DFT results

monoclinic HfO2 (P21/c), W on Hf's site next to a vacancy of O, on the O site with 3 Hf neighbours at a mean 2.08 Å, net spin 2 μB at charge +2 and 1 μB at charge +1, in a metastable form at charge +2 and +1 / r2SCAN + one-dimensional multiphonon theory with HSE06 coupling (remark: other routes probably dominate; such values missed their lab check badly, and real capture can be far faster) / direct NMP electron capture cross section, 300 K, charge state +2: 2.4e-19 cm²
alpha-gallium mononitride, H–N complex (H_i–N_i), spin state with total moment 1 μB for defect charge +1 and 0 μB for defect charge 0 / DD-r2SCAN + one-dimensional multiphonon theory with HSE06 coupling (remark: from an extrapolated curve; depends on where the coupling is taken; such values missed their lab check badly, and real capture can be far faster) / direct multiphonon hole capture cross-section at 300 K, charge state 0: 3.1e-18 cm²